r2SCAN predicts that P at the coincidence interface of Ru(0001) with N-terminated WC-type TaN(0001) (one solute atom per 1.01 nm², matched at 16:13 surface cells, rotated by 13.9°, TaN strained by 2.2% and 2.2%) (remark: not checked against measurements; an idealized interface, with no sites tried inside the TaN) has a lowest segregation energy, referenced to a substitutional site in bulk Ru (negative values favour segregation) of -0.94 eV.
r2SCAN predicts that Ge at the coincidence interface of Ru(0001) with β-Si3N4(0001) (substituting for Ru 1.2 Å from the interface plane, one solute atom per 1.58 nm², matched at 25:3 surface cells, rotated by 30°, Si3N4 strained by 2.6% and 2.6%) (remark: not checked against measurements; an idealized interface, with no sites tried inside the Si3N4) has a segregation energy ΔE_seg from a bulk Ru substitutional site (negative if bound) of -0.39 eV.
r2SCAN gives Ni at the Ru/TiN coincidence phase boundary, (0001) plane of Ru against the N-terminated (111) plane of TiN (1 solute per 1.01 nm², 16:13 surface unit cell match, twist angle 13.9°, TiN strain 0.3% and 0.3%) (remark: not checked against measurements; an idealized interface, with no sites tried inside the TiN) a lowest segregation energy, referenced to a substitutional site in bulk Ru (negative values favour segregation) of -0.52 eV.
r2SCAN gives Ni impurity at the (21-31) twin boundary of hcp Ru (one solute per 0.93 nm² of boundary area) (remark: this method missed its lab check) a lowest segregation energy, referenced to a substitutional site in bulk Ru (negative values favour segregation) of -0.58 eV.
r2SCAN gives manganese at the coincidence-site-lattice interface between ruthenium (0001) and titanium (0001) (interfacial solute density of one atom per 1.01 nm², 16:13 surface cells in coincidence at 13.9°, titanium layer strained by 2.2% and 2.2%) (remark: not checked against measurements; an idealized interface, with no sites tried inside the Ti) a lowest segregation energy, referenced to a substitutional site in bulk Ru (negative values favour segregation) of -0.19 eV.